Simulation summary

rev-vdW-DF2 predicts that C2ClNO (P-1) (remark: doubtful) has a hole mass (harmonic mean over directions) of 4.233 m_e.
r2SCAN+D3(BJ) predicts that CsKLaBiS4 (P2/m) has a hole mass (harmonic mean over directions) of 0.907 m_e.
DFT (LDA) gives Te2AsPCl2 (Cm) a hole mass (harmonic mean over directions) of 0.578 m_e.
r2SCAN+rVV10 gives C9H5N (P-1) (at 0.5 GPa) a hole mass (harmonic mean over directions) of 2.781 m_e.
rVV10 predicts that F (R-3m) (at 4 GPa) (remark: doubtful: two programs disagree under rVV10) has a hole mass (harmonic mean over directions) of 2.590 m_e.
r2SCAN+D3(BJ) gives C5H5NO (P41212) (at 6 GPa) a hole mass (harmonic mean over directions) of 2.263 m_e.
rev-vdW-DF2 gives V2Se3SH2 (R3m) a hole mass (harmonic mean over directions) of 2.451 m_e and an energy relative to the Pm order of -1.635 meV/atom.
MGGAC predicts that InTeCl (C2/m) (remark: doubtful: the cells may differ in a second way, such as a distortion that only some of them made, so their differences needn't come from the stated change) has a hole mass (harmonic mean over directions) of 0.889 m_e.
GFN1-xTB (tight binding) predicts that SiC (P3m1) (+2% biaxial strain parallel to (11-20)) has a hole mass (harmonic mean over directions) of 0.926 m_e, an energy relative to the unstrained cell of 12.62 meV/atom and a mean in-plane stress, positive in tension of 8.717 GPa. As measured, unstrained SiC (α, P63mc) has a hole mass of 1 m_e (weighted average).
WC predicts that Lu2Si2O7 (C2/m) (at 1.5 GPa) has a hole mass (harmonic mean over directions) of 2.683 m_e.
vdW-DF-C09 gives 15R-ZnS (R3m) a hole mass (harmonic mean over directions) of 0.394 m_e. Experimentally, ZnS (phase not stated) has a hole mass of 0.57 m_e (average weighted mass).
DFT (r2SCAN) predicts that NiPt3O8 (P-3m1) (+1.5% biaxial strain in the (0001) plane) has a hole mass (harmonic mean over directions) of 2.483 m_e.
SCAN+rVV10 gives Li2InBS4 (Ama2) a hole mass (harmonic mean over directions) of 1.085 m_e.
rVV10 predicts that C7H8N4Te (P21) (-3% biaxial strain in the (010) plane) (remark: doubtful) has a hole mass (harmonic mean over directions) of 2.799 m_e.
DFT (r2SCAN) predicts that YTaO4 (P21) has a hole mass (harmonic mean over directions) of 1.897 m_e.
rVV10 predicts that C4Br6 (R-3m) (at 4.5 GPa) has a hole mass (harmonic mean over directions) of 0.849 m_e.